Calculated properties

Crystal	Space group	Theory	Elastic shear modulus [GPa]	Elastic modulus (E) [GPa]
Mg2MnF6	P-31m	r2SCAN+rVV10	44	115
Ti₁₅OsSi₁₆	Cm	DFT-r2SCAN	95	238
Mg₃CdS₄	P4̄3m	DFT-r2SCAN	20	54
ErIrP	Pnma	DFT-r2SCAN	97	245
La₂MgRh₄Ge₃	P4̄m2	DFT-r2SCAN	35	97
In₂BiTe	R3̄m	DFT-r2SCAN	20	52
ThNiCu	Pmma	DFT-r2SCAN	18	52
Ti₂SnN	P6₃/mmc	DFT-r2SCAN	81	203
ZrGeSb	P4/nmm	DFT-r2SCAN	79	190
Sc4Co7Ge6	Im-3m	DFT-r2SCAN	102	246
ZrTaN	P4/nmm	DFT-r2SCAN	111	285
MnRu₆Al₅	Cmmm	DFT-r2SCAN	124	313
CaZnIn	Pnma	r2SCAN+rVV10	35	85
Rh₃Te₈	R3̄	DFT-r2SCAN	47	113
Fe₆Al₂B	P6̄2m	DFT-r2SCAN	75	193
ZnIn₂S₄	R3m	r2SCAN+rVV10	21	55